Computed values

CaNiSiGe2 (100) surface (I4mm), t_film = 8.4 Å / TM / mean density of states in a window of roughly ±0.2 eV centred on E_F 0.446 states/eV per atom
WCr2PtN (P4/mmm) / r²SCAN / length of lattice vector a 3.948 Å / c-axis length 4.027 Å
TiTaNbRu3 (P4mm) / HSE / mean density of states in a window of roughly ±0.2 eV centred on E_F 0.568 states/eV per atom
Ge2Si (P31m) / r²SCAN / length of lattice vector a 6.815 Å / c-axis length 6.498 Å
BaSr5Ti4O14 (Cmmm) / HSE / cell volume per atom 13.0 Å^3/atom
Mo4RuPt2Ni (Amm2) / r²SCAN / mean density of states in a window of roughly ±0.4 eV centred on E_F 0.907 states/eV per atom
YbFe2 (P6_3/mmc), Co substitutional on Fe (site 1 of 2), Co doping level: 4.17% / r²SCAN (remark: 4f moments left out) / mean density of states in a window of roughly ±0.4 eV centred on E_F 0.924 states/eV per atom / degree of spin polarisation around E_F -62.40 % / net μ_spin per cell 51.87 μB / max. atomic spin moment m_s 2.425 μB
CaC2-type YC2, S substitutional on C, S doping level: 10% / GGA-PBEsol / mean density of states in a window of roughly ±0.4 eV centred on E_F 0.237 states/eV per atom